Simulation summary

According to GGA-PBEsol, randomly distributed Ni_Ru substitutional defects in ruthenium (Ru) in P6_3/mmc (12.0 defects per 100 lattice sites) has a density of states at the Fermi level of 0.89 states/(eV atom).